Computed values

N3≡Ga• dangling bond near the SiO2/Al0.25Ga0.75N polar-face interfaces, 0.6 Å into the Al0.25Ga0.75N from interface 1, the metal face, (0001), of Al0.25Ga0.75N against SiO2, total charge 0, reaction: among the atoms of Ga• + HF, a step that breaks F-H and forms Al-F and O-H by HSE06 (remark: one path at one site in one model; an end point may not be fully relaxed; the path dips below its end; not checked against measurements) -> energy of the final state relative to the neutral dangling bond alone and HF in the gas -1.46 eV